Simulation summary

With r²SCAN, we obtain for an In atom (neighbours O at 2.09, 2.21, 2.25, 2.33 and 2.35 Å; nearest metal Ga at 3.15 Å; 2.07 Å from the defect) with the most spin in its sphere at an O vacancy (charge +1; the missing O was bonded to 3 In; nearest metals In at 2.0 Å, In at 2.1 Å, In at 2.5 Å, Ga at 3.4 Å and In at 3.4 Å) in amorphous In-Ga oxide (In:Ga = 1:1) (remark: a learned potential made the glass; this form is never the stable one in HSE06) a local s spin magnetization inside the PAW sphere of 0.129 electrons, a p component of the local spin magnetization in the PAW sphere of 0.083 electrons and a l = 2 spin population in the atom's PAW augmentation sphere of 0.004 electrons.

With HSE06 on r2SCAN+rVV10 geometries, we obtain for w-GaN with 6.25% Hf and 2.08% compensating vacancies on the cation sublattice (stress-free, one quasi-random Ga44Hf3N48 cell, lowest unconstrained path found for polarization reversal in 48 formula units) (remark: not checked against measurements) a switching barrier E_b of 97.0 meV per formula unit.

Calculations on the reaction O-SiMe3* + Sn(NMe2)4 → O-Sn(NMe2)3* + SiMe3(NMe2) (inhibitor's displacement; following O-H* + SiMe3(NMe2) → O-SiMe3* + HNMe2; the grafted Si is bonded to one O of the surface) on hydroxylated α-cristobalite SiO2(101) with 4.9 single silanols per nm² (1.63 nm² cell) with RPBE//r2SCAN+rVV10 (remark: not checked against measurements; a lower path may exist) yield an E_a (relative to the adsorbed state) of 3.31 eV, an E_TS relative to separated reactants of 3.46 eV and a ΔE‡_rev (adsorbed products) of 1.16 eV.

Calculations on the (Hf_Si–Mg_Si) defect complex in beta-Si3N4 (charge -1, C1 but nearly Cs symmetry, atom: the defect's Mg, with 4 N as neighbours) with r²SCAN yield a single-atom spring constant k_max along the stiffest direction with all other atoms clamped of 26.2 eV/Å², a second-largest eigenvalue of the single-atom Hessian (all other atoms frozen) of 20.0 eV/Å² and a smallest eigenvalue of the on-site force-constant matrix with all other atoms held fixed of 10.6 eV/Å².

With ωB97X-D3(BJ), we obtain for gaseous NCO (name: the neutral radical of the isocyanato ligand) a charge on the N atom from Hirshfeld population analysis (HPA) of -0.15 e, a charge on the C atom from Hirshfeld population analysis (HPA) of 0.26 e, a charge on the O atom from Hirshfeld population analysis (HPA) of -0.11 e, a N Hirshfeld spin population of 0.64, a C Hirshfeld spin population of 0.07 and an O Hirshfeld spin population of 0.29.

With r2SCAN + Boltzmann transport with a constant relaxation time, we obtain for CsCl-type LiHg (r2SCAN structure) (remark: this method missed its lab check on Hall coefficients for a constant mean free path) a weak-field ordinary Hall coefficient at 295 K of -0.902 ×10⁻¹⁰ m³/C.

Calculations on an O vacancy near the interface of amorphous Al2O3 on amorphous InGaZnO4 (0.6 Å into the amorphous Al2O3 from interface 1, total charge 0, reaction: the O vacancy + H2 → 2 H on its cations) with HSE (remark: one path at one site in one model; an end point may not be fully relaxed; may include a change elsewhere in the stack; its electrons have left the vacancy; not checked against measurements) yield a reverse barrier of 0.88 eV.

With r2SCAN+rVV10, we obtain for the band of the Si-H stretch of SiH2 bonded to C and Si (2 modes per cell) at the reacting site after the step SiH3CH3(g) → SiH2CH3* + H* (at two bonded surface atoms (bare Si and bare Si)) on Si(110) surface with all other sites capped by H (1.3 nm² cell) (remark: the product may have lower forms) a harmonic frequency ω of the band's lowest-frequency mode of 2188 cm^-1 and a highest harmonic frequency in the band of 2217 cm^-1.

Calculations on an O atom (bonded to 3 In and 1 Zn; 3.72 Å from the defect) at interstitial H (charge -1; as a hydroxyl; nearest metals Ga at 2.4 Å, In at 2.6 Å, In at 2.7 Å, Zn at 3.3 Å and In at 3.6 Å) in amorphous In-Ga-Zn oxide (In:Ga:Zn = 3:1:2) with HSE06 on r2SCAN geometries (remark: such values missed their lab check; a learned potential made the glass; it may ionize in a larger cell; metals trap two of the electrons, and in HSE06 such forms are almost never as stable as charge +1) yield a ¹⁷O C_Q of 4.35 MHz.

With rev-vdW-DF2, we obtain for a 4-atom Al cluster on bare InP(110) (lowest form found, unreacted with the surface) (remark: the same calculation in r2SCAN+rVV10 missed its lab check; may include a change of the surface itself; rests on an intact structure that is metastable against reacting with the surface; the flat form isn't level) an island binding energy per atom with respect to well-separated adatoms (> 0 if bound) of 0.39 eV, a detachment energy of one atom to an isolated adatom of 0.62 eV, an energy per atom above the bulk-metal reference of 0.51 eV, a mean adsorption energy per atom relative to free atoms (positive = exothermic) of 2.83 eV and a fragmentation energy into adsorbed clusters of 2 and 2 atoms of 1.15 eV.

With PBE0-D4//rev-vdW-DF2, we obtain for solid Co(iPr-amd)2 (molecular crystal, space group C2/c, 2 formula units per primitive cell, an ordered model of a disordered crystal) (remark: the same calculation in rev-vdW-DF2 missed its lab check on differences between like compounds; melting and decomposition are ignored; this method overstates metal-organics' vapor pressures, on average over tenfold) a decimal logarithm of the saturated vapour pressure in Pa at 25 °C of 3.0, a decimal logarithm of the saturated vapour pressure in Pa at 75 °C of 5.4, a decimal logarithm of the saturated vapour pressure in Pa at 125 °C of 7.2 and a subl. temp. (VP = 1 mmHg) of 283 K.

With DFT-LDA, we obtain for aluminum- and scandium-doped Pca2_1 HfO2 with the two dopants on 3.12% and 3.12% of the cation sites respectively and 1.56% of the O sites vacant for charge compensation (stress-free, one quasi-random Hf30AlScO63 cell, uniform polarization reversal through the tetragonal structure) (remark: not checked against measurements) a switching barrier E_b of 58.6 meV per formula unit, an E_reversed − E_initial (dopants fixed in place) of 19.8 meV per formula unit and a spontaneous polarisation along c, taken as half the switched charge of 52.5 μC/cm².

With r²SCAN, we obtain for the planar fault with fault vector ≈ [0.34 -0.32 0.29] obtained by relaxing the 1/2[1 -1 1](1 2 1) APB in CsCl-type IrAl (remark: not checked against measurements; it slid to another displacement vector as it relaxed) an antiphase domain boundary energy of 1.132 J m⁻².

Calculations on an O atom (bonded to 2 In and 2 Zn; 2.90 Å from the defect) at an O vacancy holding one H (charge -1; as H on metal; the missing O was bonded to 1 In and 3 Zn; nearest metals Zn at 1.9 Å, Zn at 2.0 Å, Zn at 2.1 Å, In at 2.1 Å and Zn at 3.0 Å) in amorphous oxide of In and Zn in the atomic ratio 1:3 with r²SCAN (remark: such values missed their lab check; a learned potential made the glass; it may ionize in a larger cell; metals trap two of the electrons, and in HSE06 such forms are almost never as stable as charge +1) yield a ¹⁷O C_Q of -2.64 MHz and a quadrupole asymmetry parameter η of 0.79.

With HSE, we obtain for a substitutional nitrogen impurity (N_O) in amorphous In2O3 (at an O site originally bonded to In at 2.12 Å, In at 2.13 Å, In at 2.26 Å, In at 2.36 Å, Fermi level at the conduction band minimum, against ½N2 and ½O2) (remark: a learned potential made the glass; not checked against measurements, and a related check on crystals missed; one site in one model) a formation energy in charge state +1 of 5.20 eV and a formation energy in charge state -1 of 4.24 eV.

Calculations on SiH3Cl/Ti5Si3(0001) with mixed Si/Ti termination with rev-vdW-DF2 (remark: this method missed its lab check; the program warned about an electronic state) yield a surface binding energy of the adsorbate, E_b (negative if bound) of -2.65 eV and a formation energy taking SiH4(g), HCl(g) and H2(g) as reference states of -3.40 eV.

Calculations on the Σ31 (651)[-111] symmetric tilt grain boundary in bcc Nb with r²SCAN (remark: not checked against measurements; may depend on the cell's size) yield a work of separation (W_sep) of 3.87 J m⁻².

With LAK on r2SCAN geometries, we obtain for an O atom (bonded to 3 Ga at 1.86 to 1.90 Å) in amorphous Ga2O3 (defect-free, quenched sample 4) (remark: such values missed their lab check; a learned potential made the glass) a ¹⁷O C_Q of 5.74 MHz.

Calculations on wurtzite AlN with 25% Mg and 12.5% Ta on the cation sublattice ((0001) film at +3% biaxial strain, one quasi-random Al30Mg12Ta6N48 cell, single domain) with GGA-PBEsol (remark: not checked against measurements; functionals disagree widely) yield a piezoelectric stress coefficient e33 of 3.73 C/m2.

With optB88-vdW//rev-vdW-DF2, we obtain for CH3CH(CH2)CH3 ligand loss from Al(CH3CH(CH2)CH3)Br2* to give AlBr2* and CH3CH(CH2)CH3* on aluminum-terminated γ-TiAl(110) (remark: the same calculation in rev-vdW-DF2 missed its lab check; the saddle has no imaginary mode on a rigid slab) an E_TS − E_IS, with the adsorbed reactant as initial state of 0.36 eV and a transition-state energy referenced to the vapor-phase reactant of -1.63 eV.

With r²SCAN, we obtain for the intrinsic-type stacking fault on the (111) plane of ZnS [F-43m, cubic] (with 10×10²⁰ free electrons per cm³) (remark: not checked against measurements) a fault energy per unit area of 21.2 mJ/m².

With rev-vdW-DF2, we obtain for solid C24H54O3Si3 (SMILES CC(C)(C)[Si]1(C(C)(C)C)O[Si](C(C)(C)C)(C(C)(C)C)O[Si](C(C)(C)C)(C(C)(C)C)O1) (molecular crystal, space group R-3c, 2 formula units per primitive cell) an average Si-O bond distance of 1.674 Å, an average Si-C bond distance of 1.922 Å, a shortest intermolecular C···H distance of 2.70 Å, a shortest intermolecular d(H···H) of 2.39 Å and a shortest intermolecular d(C···C) of 3.73 Å.

With DD-PBE0, we obtain for hydrogen interstitial (H_i) in a-InGaZnO4 quenched at a rate of 270 K/ps (168-atom sample no. 6) (remark: a learned potential made the glass; the activation energy is too high, to judge by measurements) a long-range migration barrier from the lowest-energy site, charge state +1 of 1.40 eV.

Calculations on a free-standing 1.32 nm diameter [110] nanowire of CoSi2 [Fm-3m] (41 atoms per repeat, as Co14Si27, in a competing spin state with moments of up to 0.33 μB that sum to 0.5 μB) with r²SCAN (remark: magnetic here, unlike the bulk, perhaps spuriously; functionals differ widely on its moments; its moments gain little, and may vanish with more k-points) yield an E − E_ref per 41-atom cell (ref. = spin state with local moments up to 0.07 μB and a summed moment of 0.02 μB) of 0.006 eV.